Within r2SCAN meta-GGA, an O atom (bonded to 2 In and 2 Zn; 3.95 Å from the defect) at interstitial H (charge +1; as a hydroxyl; nearest metals In at 2.3 Å, Zn at 2.4 Å, Zn at 2.4 Å, Ga at 2.7 Å and In at 2.8 Å) in non-crystalline InGaZnO$_4$ formed by cooling at 3 kelvin per picosecond (remark: not checked against measurements; a learned potential made the glass; includes a lasting rearrangement of the glass; without the cell's charged background, about 0.2 eV higher per unit of positive charge; with the core hole its sign may differ) is found to have an O 1s binding energy shift in the initial-state approximation, relative to the O mean in the pristine film of 0.22 eV and an O 1s binding energy shift without final-state effects, relative to the same atom in the absence of the defect of 0.07 eV.